Relaxed structures from a DFT study of Nb at the coincidence interface of Mo(110) with N-terminated WC-type TaN(0001)

They can include metastable forms and reference structures, such as a clean host or a free molecule. Learned potentials proposed many of the starting structures, and made any amorphous part.

A periodic cell (Mo88N56NbTa42), relaxed in r2SCAN with the first 43 atoms held:
187
Lattice="0 7.7175 0 -13.6428 0 0 0.6107 1.8029 22.695" pbc="T T T"
Ta -2.503 2.002 19.205
Ta -5.38 2.527 19.199
Ta -0.578 4.255 19.222
Ta -3.467 4.739 19.202
Ta -6.343 5.292 19.223
Ta -1.54 6.986 19.209
Ta -4.421 7.488 19.194
Ta -7.311 8.058 19.226
Ta 0.396 9.234 19.241
Ta -8.296 3.112 19.259
Ta -11.268 3.704 19.316
Ta -9.288 5.874 19.284
Ta -12.262 6.477 19.276
Ta -10.272 8.638 19.3
N -6.949 1.996 20.497
N -7.91 4.771 20.52
N -5.987 6.945 20.514
N -8.869 7.511 20.513
N -9.873 2.564 20.58
N -13.005 3.226 20.629
N -2.207 3.646 20.614
N -5.044 4.138 20.58
N -0.305 5.943 20.621
N -3.147 6.373 20.606
N -12.034 8.201 20.637
N -1.248 8.647 20.626
N -4.09 9.1 20.596
N -10.993 5.407 20.696
Mo -2.553 1.939 22.058
Mo -5.4 2.187 22.071
Mo -0.736 4.326 22.074
Mo -3.5 4.634 22.053
Mo -12.505 6.724 22.143
Mo -1.613 6.983 22.061
Mo -4.436 7.294 22.051
Mo 0.211 9.377 22.099
Mo -10.798 1.793 22.237
Mo -8.129 2.03 22.219
Mo -9.119 4.539 22.16
Mo -6.352 4.677 22.176
Mo -9.86 7.12 22.222
Mo -7.203 7.239 22.205
Mo -11.783 4.179 22.285
Mo -2.375 1.407 1.629
Mo -7.855 1.488 1.619
Mo -5.093 1.49 1.606
Mo -3.272 4.015 1.607
Mo -6.008 4.064 1.601
Mo -1.459 6.513 1.637
Mo -6.919 6.639 1.622
Mo -4.184 6.615 1.597
Mo -11.497 3.933 1.742
Mo -0.559 3.914 1.678
Mo -8.783 4.033 1.652
Mo -12.417 6.475 1.733
Mo -9.681 6.585 1.732
Mo -13.322 1.32 1.755
Mo -10.591 1.401 1.759
Mo -9.656 2.702 3.926
Mo -1.492 2.737 3.908
Mo -6.933 2.76 3.872
Mo -4.208 2.763 3.852
Mo -13.318 5.282 3.938
Mo -10.57 5.273 3.943
Mo -7.837 5.311 3.882
Mo -5.111 5.341 3.856
Mo -2.397 5.317 3.885
Mo -8.746 7.867 3.916
Mo -6.022 7.914 3.859
Mo -3.3 7.899 3.867
Mo -0.584 7.866 3.929
Mo -12.411 2.705 3.964
Mo -11.489 7.843 3.963
Mo -10.579 1.42 6.149
Mo -7.835 1.423 6.112
Mo -5.118 1.454 6.078
Mo -2.393 1.478 6.108
Mo -8.748 3.992 6.125
Mo -6.025 4.01 6.057
Mo -3.291 4.039 6.089
Mo -9.665 6.565 6.131
Mo -6.934 6.583 6.076
Mo -4.206 6.61 6.083
Mo -1.489 6.619 6.131
Mo -13.318 1.454 6.168
Mo -11.495 4 6.156
Mo -0.587 4.041 6.158
Mo -12.408 6.584 6.166
Mo -5.099 5.346 8.24
Mo -9.668 2.624 8.341
Mo -4.209 2.823 8.292
Mo -7.873 5.196 8.288
Mo -8.756 7.773 8.329
Mo -6.039 7.834 8.336
Mo -3.293 8.004 8.326
Mo -12.369 2.701 8.409
Mo -6.947 2.667 8.351
Mo -1.478 2.838 8.401
Mo -10.561 5.211 8.368
Mo -13.283 5.321 8.416
Mo -2.388 5.431 8.374
Mo -11.452 7.804 8.398
Mo -0.56 7.944 8.411
Mo -10.27 1.037 10.64
Mo -13.167 1.425 10.632
Mo -2.435 1.778 10.613
Mo -5.346 2.469 10.643
Mo -11.241 3.745 10.642
Mo -0.486 4.11 10.622
Mo -3.388 4.537 10.609
Nb -6.37 5.334 10.631
Mo -9.325 6.01 10.635
Mo -12.203 6.451 10.639
Mo -1.452 6.795 10.608
Mo -4.342 7.4 10.628
Mo -7.359 8.177 10.648
Mo -8.33 3.202 10.65
N -4.095 1.384 12.028
N -2.125 3.576 12.038
N -5.092 4.174 12.037
N -3.106 6.324 12.012
N -7.063 2.054 12.07
N -9.961 2.632 12.075
N -12.853 3.107 12.066
N -8.033 4.828 12.072
N -10.92 5.371 12.067
N -0.18 5.829 12.059
N -6.087 6.982 12.062
N -8.997 7.601 12.067
N -11.884 8.102 12.069
N -1.151 8.559 12.05
Ta -2.477 1.961 13.447
Ta -3.457 4.715 13.439
Ta -1.501 6.931 13.45
Ta -4.437 7.484 13.445
Ta -13.196 1.451 13.47
Ta -5.41 2.544 13.456
Ta -8.34 3.145 13.48
Ta -11.253 3.687 13.484
Ta -0.526 4.19 13.461
Ta -6.39 5.318 13.465
Ta -9.311 5.902 13.481
Ta -12.224 6.43 13.477
Ta -7.364 8.093 13.471
Ta -10.283 8.657 13.484
N -4.105 1.434 14.884
N -7.036 2.015 14.911
N -9.96 2.581 14.937
N -12.871 3.114 14.921
N -2.153 3.639 14.888
N -5.08 4.198 14.892
N -8.014 4.78 14.924
N -10.93 5.334 14.936
N -0.202 5.86 14.908
N -3.129 6.392 14.88
N -6.058 6.967 14.901
N -8.988 7.541 14.929
N -11.9 8.084 14.929
N -1.177 8.607 14.896
Ta -2.482 1.995 16.326
Ta -5.407 2.546 16.329
Ta -0.533 4.215 16.346
Ta -3.456 4.747 16.322
Ta -6.383 5.308 16.342
Ta -1.508 6.963 16.332
Ta -4.431 7.503 16.321
Ta 0.44 1.466 16.36
Ta -8.335 3.117 16.369
Ta -11.256 3.678 16.391
Ta -9.31 5.878 16.381
Ta -12.229 6.432 16.376
Ta -7.359 8.071 16.352
Ta -10.284 8.638 16.387
N -4.099 1.436 17.748
N -7.023 2.002 17.768
N -9.96 2.573 17.828
N -12.885 3.142 17.807
N -2.163 3.656 17.761
N -5.072 4.194 17.756
N -8.003 4.766 17.789
N -10.94 5.335 17.838
N -0.217 5.888 17.787
N -3.131 6.401 17.751
N -6.044 6.952 17.757
N -8.983 7.525 17.804
N -11.914 8.1 17.819
N -1.19 8.63 17.772

A periodic cell (Mo88N56NbTa42), relaxed in r2SCAN with the first 43 atoms held:
187
Lattice="0 7.7175 0 -13.6428 0 0 0.6107 1.8029 22.695" pbc="T T T"
Ta -2.503 2.002 19.205
Ta -5.38 2.527 19.199
Ta -0.578 4.255 19.222
Ta -3.467 4.739 19.202
Ta -6.343 5.292 19.223
Ta -1.54 6.986 19.209
Ta -4.421 7.488 19.194
Ta -7.311 8.058 19.226
Ta 0.396 9.234 19.241
Ta -8.296 3.112 19.259
Ta -11.268 3.704 19.316
Ta -9.288 5.874 19.284
Ta -12.262 6.477 19.276
Ta -10.272 8.638 19.3
N -6.949 1.996 20.497
N -7.91 4.771 20.52
N -5.987 6.945 20.514
N -8.869 7.511 20.513
N -9.873 2.564 20.58
N -13.005 3.226 20.629
N -2.207 3.646 20.614
N -5.044 4.138 20.58
N -0.305 5.943 20.621
N -3.147 6.373 20.606
N -12.034 8.201 20.637
N -1.248 8.647 20.626
N -4.09 9.1 20.596
N -10.993 5.407 20.696
Mo -2.553 1.939 22.058
Mo -5.4 2.187 22.071
Mo -0.736 4.326 22.074
Mo -3.5 4.634 22.053
Mo -12.505 6.724 22.143
Mo -1.613 6.983 22.061
Mo -4.436 7.294 22.051
Mo 0.211 9.377 22.099
Mo -10.798 1.793 22.237
Mo -8.129 2.03 22.219
Mo -9.119 4.539 22.16
Mo -6.352 4.677 22.176
Mo -9.86 7.12 22.222
Mo -7.203 7.239 22.205
Mo -11.783 4.179 22.285
Mo -2.371 1.397 1.626
Mo -7.853 1.481 1.621
Mo -5.091 1.48 1.607
Mo -3.27 4.005 1.606
Mo -6.008 4.056 1.602
Mo -1.456 6.501 1.638
Mo -6.916 6.63 1.623
Mo -4.183 6.606 1.597
Mo -11.493 3.923 1.744
Mo -0.555 3.903 1.676
Mo -8.781 4.024 1.653
Mo -12.413 6.465 1.733
Mo -9.678 6.575 1.734
Mo -13.318 1.31 1.754
Mo -10.587 1.389 1.758
Mo -9.65 2.684 3.932
Mo -6.931 2.739 3.871
Mo -4.206 2.742 3.851
Mo -1.49 2.719 3.908
Mo -13.311 5.262 3.936
Mo -10.563 5.255 3.945
Mo -7.833 5.289 3.887
Mo -5.108 5.318 3.861
Mo -2.393 5.297 3.881
Mo -8.741 7.844 3.92
Mo -0.579 7.846 3.927
Mo -6.021 7.894 3.857
Mo -3.296 7.876 3.865
Mo -12.403 2.687 3.959
Mo -11.483 7.825 3.966
Mo -7.828 1.392 6.118
Mo -5.118 1.422 6.063
Mo -2.391 1.445 6.096
Mo -8.743 3.961 6.129
Mo -6.023 3.981 6.066
Mo -3.289 4.014 6.102
Mo -9.657 6.531 6.138
Mo -6.926 6.545 6.09
Mo -4.21 6.575 6.079
Mo -1.483 6.587 6.121
Mo -13.314 1.423 6.171
Mo -10.573 1.392 6.152
Mo -11.487 3.972 6.159
Mo -0.576 4.01 6.152
Mo -12.398 6.556 6.164
Mo -6.944 2.606 8.344
Mo -4.204 2.747 8.271
Mo -7.852 5.166 8.323
Mo -5.131 5.263 8.297
Mo -8.753 7.733 8.331
Mo -6.038 7.778 8.342
Mo -3.294 7.949 8.296
Mo -9.646 2.591 8.351
Mo -12.355 2.681 8.408
Mo -1.473 2.812 8.394
Mo -10.54 5.179 8.376
Mo -13.276 5.296 8.411
Mo -2.398 5.385 8.351
Mo -11.441 7.777 8.4
Mo -0.548 7.928 8.38
Mo -10.266 1.038 10.639
Mo -13.15 1.439 10.63
Mo -2.457 1.819 10.611
Mo -5.362 2.569 10.632
Mo -8.339 3.253 10.645
Mo -11.238 3.746 10.642
Mo -0.492 4.08 10.612
Mo -3.429 4.522 10.616
Mo -6.362 5.39 10.642
Mo -9.309 6.017 10.641
Mo -12.192 6.458 10.632
Nb -1.485 6.813 10.615
Mo -4.4 7.434 10.631
Mo -7.358 8.188 10.649
N -4.126 1.414 12.014
N -2.132 3.591 12.032
N -5.116 4.218 12.04
N -3.131 6.35 12.025
N -7.07 2.079 12.064
N -9.953 2.642 12.069
N -12.85 3.112 12.068
N -8.034 4.852 12.068
N -10.917 5.378 12.068
N -0.184 5.838 12.071
N -6.101 7.011 12.053
N -8.995 7.612 12.068
N -11.882 8.11 12.065
N -1.162 8.569 12.05
Ta -2.485 1.975 13.445
Ta -3.466 4.736 13.442
Ta -4.442 7.503 13.446
Ta -13.201 1.459 13.469
Ta -5.421 2.563 13.452
Ta -8.342 3.158 13.477
Ta -11.255 3.695 13.483
Ta -0.528 4.2 13.46
Ta -6.398 5.338 13.462
Ta -9.314 5.915 13.482
Ta -12.227 6.434 13.476
Ta -1.508 6.943 13.46
Ta -7.372 8.11 13.47
Ta -10.285 8.667 13.483
N -4.111 1.448 14.882
N -7.04 2.028 14.911
N -9.962 2.59 14.936
N -12.874 3.121 14.92
N -2.158 3.65 14.886
N -5.088 4.212 14.891
N -8.016 4.792 14.923
N -10.933 5.341 14.935
N -0.203 5.866 14.91
N -3.137 6.403 14.885
N -6.064 6.978 14.9
N -8.99 7.551 14.93
N -11.903 8.091 14.928
N -1.181 8.619 14.898
Ta -2.485 2.003 16.325
Ta -5.41 2.554 16.328
Ta -0.536 4.221 16.345
Ta -3.46 4.755 16.322
Ta -6.386 5.316 16.342
Ta -1.51 6.969 16.334
Ta -4.434 7.511 16.321
Ta 0.438 1.472 16.359
Ta -8.337 3.124 16.369
Ta -11.258 3.683 16.391
Ta -9.312 5.884 16.381
Ta -12.231 6.437 16.376
Ta -7.362 8.079 16.352
Ta -10.286 8.644 16.386
N -4.101 1.44 17.748
N -7.024 2.007 17.768
N -9.961 2.576 17.828
N -12.886 3.144 17.807
N -2.164 3.66 17.761
N -5.074 4.198 17.756
N -8.004 4.77 17.79
N -10.942 5.338 17.838
N -0.218 5.891 17.788
N -3.132 6.405 17.751
N -6.045 6.957 17.757
N -8.985 7.529 17.804
N -11.915 8.103 17.819
N -1.191 8.634 17.772

A periodic cell (Mo88N56NbTa42), relaxed in r2SCAN with the first 43 atoms held:
187
Lattice="0 7.7175 0 -13.6428 0 0 0.6107 1.8029 22.695" pbc="T T T"
Ta -2.503 2.002 19.205
Ta -5.38 2.527 19.199
Ta -0.578 4.255 19.222
Ta -3.467 4.739 19.202
Ta -6.343 5.292 19.223
Ta -1.54 6.986 19.209
Ta -4.421 7.488 19.194
Ta -7.311 8.058 19.226
Ta 0.396 9.234 19.241
Ta -8.296 3.112 19.259
Ta -11.268 3.704 19.316
Ta -9.288 5.874 19.284
Ta -12.262 6.477 19.276
Ta -10.272 8.638 19.3
N -6.949 1.996 20.497
N -7.91 4.771 20.52
N -5.987 6.945 20.514
N -8.869 7.511 20.513
N -9.873 2.564 20.58
N -13.005 3.226 20.629
N -2.207 3.646 20.614
N -5.044 4.138 20.58
N -0.305 5.943 20.621
N -3.147 6.373 20.606
N -12.034 8.201 20.637
N -1.248 8.647 20.626
N -4.09 9.1 20.596
N -10.993 5.407 20.696
Mo -2.553 1.939 22.058
Mo -5.4 2.187 22.071
Mo -0.736 4.326 22.074
Mo -3.5 4.634 22.053
Mo -12.505 6.724 22.143
Mo -1.613 6.983 22.061
Mo -4.436 7.294 22.051
Mo 0.211 9.377 22.099
Mo -10.798 1.793 22.237
Mo -8.129 2.03 22.219
Mo -9.119 4.539 22.16
Mo -6.352 4.677 22.176
Mo -9.86 7.12 22.222
Mo -7.203 7.239 22.205
Mo -11.783 4.179 22.285
Mo -2.371 1.397 1.628
Mo -7.852 1.48 1.62
Mo -5.09 1.48 1.607
Mo -3.271 4.006 1.605
Mo -6.007 4.056 1.602
Mo -1.456 6.501 1.639
Mo -6.917 6.63 1.623
Mo -4.182 6.606 1.598
Mo -11.494 3.923 1.743
Mo -0.554 3.903 1.678
Mo -8.781 4.023 1.653
Mo -12.413 6.465 1.733
Mo -9.677 6.575 1.733
Mo -13.318 1.309 1.754
Mo -10.588 1.389 1.759
Mo -9.649 2.685 3.93
Mo -6.928 2.738 3.87
Mo -4.205 2.744 3.852
Mo -1.492 2.719 3.904
Mo -13.312 5.263 3.939
Mo -10.563 5.253 3.944
Mo -7.83 5.289 3.886
Mo -5.108 5.319 3.859
Mo -2.393 5.298 3.883
Mo -8.74 7.844 3.921
Mo -0.579 7.847 3.927
Mo -6.019 7.894 3.859
Mo -3.298 7.877 3.866
Mo -12.405 2.686 3.966
Mo -11.483 7.824 3.965
Mo -7.826 1.39 6.118
Mo -5.115 1.421 6.068
Mo -2.388 1.449 6.098
Mo -8.74 3.955 6.127
Mo -6.021 3.981 6.064
Mo -3.291 4.016 6.095
Mo -9.651 6.527 6.135
Mo -6.922 6.543 6.091
Mo -4.206 6.578 6.085
Mo -1.488 6.594 6.128
Mo -13.317 1.431 6.164
Mo -10.573 1.385 6.158
Mo -11.483 3.972 6.159
Mo -0.578 4.019 6.162
Mo -12.401 6.558 6.16
Mo -9.642 2.595 8.347
Mo -6.937 2.61 8.348
Mo -4.197 2.76 8.272
Mo -7.845 5.164 8.321
Mo -5.122 5.264 8.301
Mo -8.743 7.734 8.332
Mo -6.033 7.785 8.347
Mo -3.295 7.959 8.314
Mo -12.359 2.678 8.411
Mo -1.479 2.807 8.392
Mo -10.535 5.173 8.365
Mo -13.287 5.289 8.397
Mo -2.396 5.4 8.37
Mo -11.442 7.788 8.376
Mo -0.556 7.917 8.398
Mo -10.248 1.052 10.635
Mo -13.189 1.433 10.628
Mo -2.441 1.792 10.606
Mo -5.349 2.56 10.629
Mo -8.338 3.252 10.643
Mo -11.249 3.737 10.637
Mo -0.507 4.076 10.616
Mo -3.42 4.566 10.629
Mo -6.362 5.396 10.639
Mo -9.298 6.027 10.635
Nb -12.23 6.466 10.642
Mo -1.479 6.808 10.609
Mo -4.367 7.391 10.631
Mo -7.352 8.193 10.647
N -4.116 1.403 12.009
N -2.14 3.587 12.034
N -5.113 4.212 12.034
N -3.125 6.333 12.022
N -1.166 8.567 12.045
N -7.067 2.078 12.063
N -9.952 2.646 12.072
N -12.856 3.112 12.066
N -8.032 4.85 12.068
N -10.92 5.379 12.084
N -0.195 5.835 12.068
N -6.095 7.01 12.053
N -8.99 7.617 12.065
N -11.888 8.114 12.08
Ta -2.488 1.971 13.443
Ta -5.419 2.56 13.449
Ta -3.465 4.73 13.446
Ta -4.441 7.5 13.444
Ta -13.199 1.459 13.47
Ta -8.341 3.158 13.476
Ta -11.254 3.698 13.483
Ta -0.534 4.198 13.461
Ta -6.396 5.337 13.46
Ta -9.314 5.914 13.48
Ta -12.227 6.437 13.488
Ta -1.509 6.938 13.452
Ta -7.369 8.11 13.468
Ta -10.286 8.668 13.483
N -4.111 1.445 14.881
N -7.038 2.027 14.91
N -9.962 2.59 14.936
N -12.875 3.121 14.92
N -2.158 3.646 14.887
N -5.088 4.209 14.89
N -8.015 4.791 14.922
N -10.93 5.339 14.939
N -0.209 5.865 14.911
N -3.134 6.402 14.882
N -6.063 6.977 14.899
N -8.99 7.551 14.929
N -11.902 8.094 14.932
N -1.183 8.614 14.894
Ta -2.485 2.001 16.325
Ta -5.41 2.553 16.327
Ta -0.536 4.22 16.346
Ta -3.46 4.753 16.323
Ta -6.386 5.315 16.341
Ta -1.511 6.968 16.333
Ta -4.434 7.51 16.321
Ta 0.438 1.471 16.36
Ta -8.337 3.124 16.368
Ta -11.258 3.683 16.391
Ta -9.311 5.884 16.381
Ta -12.232 6.437 16.378
Ta -7.361 8.078 16.351
Ta -10.285 8.644 16.386
N -4.101 1.44 17.748
N -7.024 2.006 17.768
N -9.961 2.576 17.828
N -12.886 3.144 17.807
N -2.164 3.659 17.761
N -5.074 4.197 17.755
N -8.004 4.77 17.789
N -10.941 5.338 17.839
N -0.218 5.891 17.788
N -3.132 6.404 17.751
N -6.045 6.956 17.757
N -8.984 7.529 17.804
N -11.915 8.103 17.819
N -1.192 8.633 17.771

A periodic cell (Mo88N56NbTa42), relaxed in r2SCAN with the first 43 atoms held:
187
Lattice="0 7.7175 0 -13.6428 0 0 0.6107 1.8029 22.695" pbc="T T T"
Ta -2.503 2.002 19.205
Ta -5.38 2.527 19.199
Ta -0.578 4.255 19.222
Ta -3.467 4.739 19.202
Ta -6.343 5.292 19.223
Ta -1.54 6.986 19.209
Ta -4.421 7.488 19.194
Ta -7.311 8.058 19.226
Ta 0.396 9.234 19.241
Ta -8.296 3.112 19.259
Ta -11.268 3.704 19.316
Ta -9.288 5.874 19.284
Ta -12.262 6.477 19.276
Ta -10.272 8.638 19.3
N -6.949 1.996 20.497
N -7.91 4.771 20.52
N -5.987 6.945 20.514
N -8.869 7.511 20.513
N -9.873 2.564 20.58
N -13.005 3.226 20.629
N -2.207 3.646 20.614
N -5.044 4.138 20.58
N -0.305 5.943 20.621
N -3.147 6.373 20.606
N -12.034 8.201 20.637
N -1.248 8.647 20.626
N -4.09 9.1 20.596
N -10.993 5.407 20.696
Mo -2.553 1.939 22.058
Mo -5.4 2.187 22.071
Mo -0.736 4.326 22.074
Mo -3.5 4.634 22.053
Mo -12.505 6.724 22.143
Mo -1.613 6.983 22.061
Mo -4.436 7.294 22.051
Mo 0.211 9.377 22.099
Mo -10.798 1.793 22.237
Mo -8.129 2.03 22.219
Mo -9.119 4.539 22.16
Mo -6.352 4.677 22.176
Mo -9.86 7.12 22.222
Mo -7.203 7.239 22.205
Mo -11.783 4.179 22.285
Mo -2.374 1.401 1.629
Mo -7.855 1.484 1.62
Mo -5.092 1.483 1.607
Mo -8.785 4.026 1.65
Mo -3.272 4.01 1.604
Mo -6.009 4.058 1.605
Mo -1.457 6.506 1.637
Mo -6.918 6.634 1.623
Mo -4.184 6.609 1.598
Mo -11.496 3.928 1.744
Mo -0.557 3.907 1.677
Mo -12.416 6.469 1.732
Mo -9.678 6.58 1.734
Mo -13.32 1.314 1.754
Mo -10.591 1.393 1.757
Mo -9.654 2.696 3.93
Mo -4.208 2.748 3.857
Mo -1.492 2.728 3.906
Mo -6.935 2.751 3.867
Mo -13.315 5.272 3.938
Mo -10.569 5.263 3.944
Mo -7.834 5.303 3.889
Mo -5.108 5.326 3.855
Mo -2.395 5.305 3.881
Mo -8.747 7.857 3.916
Mo -6.022 7.903 3.855
Mo -3.296 7.882 3.864
Mo -0.582 7.854 3.927
Mo -12.409 2.695 3.963
Mo -11.487 7.834 3.964
Mo -10.583 1.41 6.148
Mo -7.836 1.405 6.112
Mo -5.113 1.442 6.055
Mo -2.387 1.456 6.102
Mo -8.753 3.974 6.127
Mo -6.027 3.992 6.062
Mo -3.288 4.028 6.093
Mo -9.664 6.547 6.134
Mo -6.935 6.546 6.075
Mo -4.207 6.587 6.083
Mo -1.485 6.6 6.129
Mo -13.318 1.441 6.167
Mo -11.494 3.988 6.159
Mo -0.584 4.026 6.156
Mo -12.408 6.572 6.167
Mo -9.661 2.613 8.347
Mo -4.196 2.773 8.273
Mo -7.864 5.186 8.323
Mo -5.114 5.244 8.302
Mo -8.786 7.758 8.327
Nb -6.033 7.802 8.347
Mo -3.27 7.967 8.319
Mo -12.367 2.691 8.414
Mo -6.96 2.658 8.351
Mo -1.474 2.825 8.399
Mo -10.557 5.195 8.376
Mo -13.282 5.314 8.417
Mo -2.39 5.41 8.373
Mo -11.454 7.796 8.396
Mo -0.561 7.932 8.412
Mo -10.273 1.033 10.645
Mo -13.165 1.424 10.633
Mo -2.435 1.795 10.607
Mo -5.348 2.552 10.629
Mo -11.239 3.746 10.643
Mo -0.488 4.106 10.622
Mo -3.406 4.571 10.631
Mo -6.355 5.386 10.642
Mo -9.304 6.006 10.647
Mo -12.204 6.45 10.64
Mo -1.453 6.797 10.614
Mo -4.364 7.368 10.642
Mo -8.341 3.242 10.651
Mo -7.374 8.169 10.674
N -4.113 1.397 12.008
N -2.13 3.584 12.033
N -5.106 4.206 12.036
N -3.108 6.333 12.022
N -1.157 8.562 12.045
N -7.066 2.071 12.064
N -9.956 2.638 12.073
N -12.854 3.108 12.067
N -8.032 4.844 12.071
N -10.918 5.376 12.069
N -0.181 5.832 12.061
N -6.091 7.003 12.056
N -9 7.604 12.072
N -11.885 8.104 12.069
Ta -2.484 1.967 13.442
Ta -5.416 2.555 13.449
Ta -3.46 4.726 13.446
Ta -4.436 7.497 13.447
Ta -13.198 1.455 13.469
Ta -8.34 3.152 13.479
Ta -11.254 3.692 13.484
Ta -0.528 4.194 13.461
Ta -6.393 5.331 13.462
Ta -9.312 5.909 13.485
Ta -12.225 6.433 13.478
Ta -1.503 6.936 13.451
Ta -7.367 8.103 13.474
Ta -10.285 8.663 13.486
N -4.108 1.442 14.882
N -7.037 2.023 14.911
N -9.961 2.587 14.937
N -12.873 3.118 14.921
N -2.155 3.644 14.887
N -5.085 4.206 14.89
N -8.013 4.787 14.924
N -10.932 5.337 14.937
N -0.203 5.864 14.908
N -3.13 6.399 14.883
N -6.06 6.973 14.901
N -8.989 7.547 14.932
N -11.902 8.087 14.93
N -1.18 8.612 14.895
Ta -2.483 1.999 16.324
Ta -5.408 2.551 16.327
Ta -0.535 4.218 16.346
Ta -3.458 4.751 16.323
Ta -6.384 5.312 16.342
Ta -1.509 6.966 16.333
Ta -4.432 7.508 16.321
Ta 0.439 1.469 16.359
Ta -8.336 3.121 16.369
Ta -11.257 3.681 16.391
Ta -9.311 5.881 16.382
Ta -12.23 6.435 16.377
Ta -7.36 8.075 16.353
Ta -10.285 8.642 16.387
N -4.1 1.439 17.748
N -7.023 2.005 17.768
N -9.961 2.575 17.828
N -12.885 3.143 17.807
N -2.163 3.658 17.761
N -5.073 4.196 17.755
N -8.003 4.769 17.79
N -10.941 5.337 17.839
N -0.217 5.889 17.787
N -3.131 6.403 17.751
N -6.044 6.955 17.757
N -8.984 7.527 17.804
N -11.914 8.102 17.819
N -1.191 8.632 17.771
